Relaxed structures from a DFT study of the aqueous cleavage of the Ti-O bond of Ti(OH)3-OTi(OH)3 (a cluster model of TiO2) by acid hydrolysis with H3O⁺; 1 further explicit water, hydrolysis

They can include metastable forms and fragments. Learned potentials proposed many of the starting structures.

The reactants' complex (11 H, 9 O and 2 Ti atoms, charge +1, singlet), relaxed in B3LYP-D4 in a continuum of water:
22
pbc="F F F"
O 2.014 0.661 1.291
Ti 0.472 1.68 1.106
O 0.303 2.939 2.389
O 0.539 2.366 -0.547
O -0.932 0.5 1.181
Ti -1.612 -0.943 0.372
O -3.143 -1.549 1.092
O -0.287 -2.247 0.452
O -1.839 -0.511 -1.402
O 1.865 -1.198 -0.497
O 0.633 0.232 -2.27
H 2.503 0.541 2.122
H 0.385 3.898 2.255
H 0.607 1.741 -1.314
H -3.636 -1.214 1.859
H -0.473 -3.2 0.42
H -2.532 -0.895 -1.964
H 1.464 -0.664 -1.273
H 1.083 -1.745 -0.132
H 2.055 -0.509 0.232
H -0.306 -0.061 -2.154
H 0.835 0.179 -3.217

The products' complex (11 H, 9 O and 2 Ti atoms, charge +1, singlet), relaxed in B3LYP-D4 in a continuum of water:
22
pbc="F F F"
O 1.299 0.591 -1.642
Ti -0.346 0.075 -2.109
O -0.666 -1.584 -1.337
O -0.548 0.049 -3.896
O -1.55 1.219 -1.295
Ti 0.405 0.129 1.832
O -1.214 1.329 1.313
O 0.446 0.393 3.442
O 1.666 1.176 0.945
O 1.721 -1.517 1.552
O -0.9 -1.406 1.263
H 1.556 0.887 -0.723
H -1.063 -2.327 -1.82
H 0.114 0.283 -4.568
H -1.207 2.241 1.646
H -0.882 -1.576 0.268
H -1.408 1.37 0.326
H 2.67 -1.361 1.697
H 2.283 1.794 1.366
H 1.508 -2.364 1.978
H -1.832 -1.312 1.519
H -2.05 1.911 -1.757

The reactants' complex (11 H, 9 O and 2 Ti atoms, charge +1, singlet), relaxed in B3LYP-D4 in a continuum of water:
22
pbc="F F F"
O -0.437 2.155 -3.219
Ti 0.281 1.374 -1.765
O 0.986 2.538 -0.521
O 1.633 0.17 -2.114
O -0.904 0.412 -0.821
Ti -0.916 -0.695 0.65
O -1.689 -2.183 -0.039
O -2.309 -0.086 1.64
O 0.39 0.823 1.564
O -0.213 -1.756 2.406
O 1.048 -1.471 0.018
H -1.349 2.14 -3.553
H 0.765 3.482 -0.467
H 1.83 -0.199 -2.99
H -1.395 -2.668 -0.827
H -2.283 0.684 2.231
H 0.686 1.555 0.969
H 0.738 -1.934 2.494
H 1.178 0.516 2.038
H -0.507 -1.408 3.264
H 1.396 -1.025 -0.796
H 1.072 -2.424 -0.161
